First-principles data

| Compound | Space group | System | Theory | Remark | Result |
|---|---|---|---|---|---|
| CaCu₄LaMg₄ | P-1, #2 | - | HSE12s | - | N(E) within ~0.2 eV of EF 0.460 states/eV per atom |
| BeAs2 | C2/c | at 8 GPa | HSE06 | - | cell parameter a 10.36 Å; b 10.36 Å; c lattice constant 8.121 Å; density 5.114 g/cm^3; mean nearest-neighbour distance 2.159 Å; minimum first-shell coordination distance d_min of Be 2.137 Å |
| Pb₂Sn₂Te₅Zn | R3m, #160 | - | SevenNet-0 (machine-learned potential) | without LO-TO splitting | highest-frequency Γ mode without LO–TO splitting 139 cm^-1 |
| Ca₂O₆ScTa | P4/mmm, #123 | - | r²SCAN | - | density 5.162 g/cm^3; mean nearest-neighbour distance 2.107 Å; cell parameter a 4.000 Å; c lattice constant 8.085 Å; average nearest-neighbor distance at the 12-coordinate Ca site 2.854 Å |